Calculated properties

## silicon, tellurium–zinc complex (Te_Si–Zn_Si), charge +1, spin 1/2, about Cs symmetry, nucleus: Si with 4 Si at 2.35 to 2.36 Å, 3.78 Å from the atom with the most spin, mean of 2 alike
HSE06 results
remark: probably depends on the cell's size; the isotropic part lacks core polarization
²⁹Si isotropic hyperfine coupling constant: -3.22 MHz
anisotropic ²⁹Si hyperfine constant b (A∥ = a + 2b): -2.38 MHz

## 4H-silicon carbide (P6_3mc, No. 186), carbon–carbon complex (C_Si–C_i), 4H polytype, charge +1, spin 1/2, on the quasi-cubic site of Si, about Cs symmetry, nucleus: Si with 4 C at 1.86 to 1.89 Å, 2.6 Å from the atom with the most spin, mean of 2 alike
DD-PBE0 on HSE06 geometries results
remark: the isotropic part lacks core polarization
²⁹Si isotropic hyperfine coupling constant: -52.2 MHz
anisotropic ²⁹Si hyperfine constant b (A∥ = a + 2b): -2.86 MHz

## beta-silicon nitride, germanium–magnesium complex (Ge_Si–Mg_Si), charge -1, spin 1/2, about Cs symmetry, nucleus: Si with 4 N at 1.73 to 1.74 Å, 3.31 Å from the atom with the most spin, mean of 2 alike
HSE06 results
remark: the isotropic part lacks core polarization
²⁹Si isotropic hyperfine coupling constant: 3.02 MHz
anisotropic ²⁹Si hyperfine constant b (A∥ = a + 2b): -0.57 MHz

## α-quartz silicon dioxide, gallium–germanium complex (Ga_Si–Ge_Si), charge 0, spin 1/2, about C1 symmetry, nucleus: Si with 4 O at 1.59 to 1.62 Å, 3.52 Å from the atom with the most spin
DD-PBE0 on HSE06 geometries results
remark: HSE06, which gave the structure, may spread the hole too far; the isotropic part lacks core polarization
²⁹Si isotropic hyperfine coupling constant: 0.47 MHz
anisotropic ²⁹Si hyperfine constant b (A∥ = a + 2b): -0.32 MHz